crystal & space group & case & functional & remark & result \\
\hline
YAgCuIn(110) slab & F$\bar{4}$3m & 7.1 Å film & WC & - & electronic density of states near the Fermi level (within about 0.2 eV) 0.692 states/eV per atom \\
SnWMoS$_{6}$ & Cm & freestanding sheet, 2 layers & HISS+SOC & - & VBM depth below vacuum 6.16 eV \\
FeCoPt(11$\bar{2}$0) slab & P$\bar{6}$m2 & 10.2 Å film & AM05 & - & magnetic moment 1.69 μB/atom \\
RuNi$_{2}$Al$_{3}$ & P$\bar{3}$m1 & point defect Vac$_{\mathrm{Ni}}$[0], 36-atom cell & r2SCAN & - & mean radial displacement of the defect's first coordination shell (positive outward) -0.082 Å; largest host-atom relaxation distance 0.132 Å \\
Hg$_{3}$CdS$_{2}$Te$_{2}$ & Cm & - & r2SCAN & - & computed energy band gap 0.00 eV \\
Pd$_{9}$NiSn$_{2}$ & P4/mmm & - & PBEsol & not the ground state; doubtful & lattice parameter along the a axis 3.952 Å; length of lattice vector c 11.52 Å \\
Nb$_{3}$Se$_{4}$ & P6$_{3}$/m & - & r2SCAN+rVV10 & - & electronic density of states near the Fermi level (within about 0.4 eV) 0.427 states/eV per atom \\
Ta3V2C5 & - & (100) film, about 9 Å thick ({211} on the underlying cubic axes), with Nb for the outermost Ta & PBEsol & - & nearest-neighbor distance averaged over all atoms 2.018 Å; distance between the outermost atomic planes 7.549 Å; d$_{NN}$ between a substituted site and the rest of the film 1.956 Å \\